Calculated properties

| compound | symmetry | case | experimental value | theory | remark | result |
|---|---|---|---|---|---|---|
| MgZn4S5 | Imm2, orthorhombic | - | - | MACE-MPA-0 (machine-learned potential) | - | bulk modulus K 68 GPa |
| WMo | Imma, orthorhombic | (001) facet, 17.8-Å-thick slab | - | DFT (PBEsol) | - | workfunction 4.79 eV |
| MnIn2O4 | I41/amd | Br substituting for O, 1 in 16 | - | r2SCAN meta-GGA | doubtful | total spin moment ms of the cell 0.031 Bohr magnetons; largest on-site spin moment 4.140 Bohr magnetons |
| CdO | P4_2/mnm, tetragonal | (100) facet, 6.1-Å-thick slab | CdO (Fm-3m): mean surface energy = 0.5 J/m² (rough surface enthalpy from heat of dissolution of powder, heat of solution calorimetry) | DFT (PBEsol) | - | surface formation energy 0.53 J/m2 |
| wurtzite AlN | P63mc | (10-10) surface, 5.4 Å film | AlN (P63mc): electron affinity = 1.9 eV | RPBE | - | electron affinity 2.94 eV |
| K2PtSi2 | P-3m1, trigonal | (11-20) facet, 11.5-Å-thick slab | - | revPBE | - | electron affinity 3.26 eV |
| In2PSb | R3m, rhombohedral | - | - | PBE+D3(BJ) | doubtful | mean density of states in a window of roughly ±0.2 eV centred on EF 0.044 states/eV per atom |
| In4P2AsSb | Cm | (010) surface, 6.4 Å film | - | DFT (PBE) | - | theoretical electronic band gap 0.43 eV |
| HgCdSe2 | P3m1, trigonal | (11-20) facet, 6.6-Å-thick slab | - | RPBE | - | electron affinity 4.21 eV |
| RuPt4 | - | film, in (001) orientation,, around 14 Å thick, {110} surface in the parent cubic setting, substitutional Ni on the outermost Pt sites | - | revPBE | - | mean density of states in a window of roughly ±0.2 eV centred on EF 1.288 states/eV per atom |
| LuCu5 | F-43m | Zn substituting for Cu (6-fold site), 1 in 20 | - | r²SCAN+SOC | doubtful: it includes the strain energy of another functional's geometry | ΔE_sub -0.21 eV |
| ilmenite-type NaNbO3 | R-3, rhombohedral | (10-11) facet, 17.9-Å-thick slab | - | r2SCAN meta-GGA | doubtful: it includes the strain energy of another functional's geometry | surface formation energy 0.73 J/m2 |
| Cd2SeS | P-4m2, tetragonal | neutral vacancy on the cadmium sublattice (next to 4 Se), 24-atom simulation cell | - | DFT (PBE) | - | largest on-site spin moment 0.003 Bohr magnetons |
| Pb3SSeTe | P3m1, trigonal | (11-20) facet, 8.9-Å-thick slab | - | DFT (PBE) | - | theoretical minimum direct band gap 1.238 eV |
| Sb4Se3Te3 | - | sulfur atom occupying a tellurium lattice site (site 3 of 3) in a sheet, substituted fraction x = 1/6 | - | DFT-LDA | - | theoretical largest energy gap near the Fermi level 0.419 eV; theoretical gap between the highest occupied and lowest unoccupied levels 0.419 eV |
| Mg2SnZn3S3Se3 | P31m, trigonal | (10-10) facet, 18.1-Å-thick slab | - | r2SCAN meta-GGA | doubtful: it includes the strain energy of another functional's geometry | surface formation energy 0.27 J/m2 |